Simulation summary

Formula, Space group, Theory, B (hydrostatic compression) [GPa]
Lu2O3, "Ia-3, cubic", "r²SCAN, under hydrostatic pressure", 164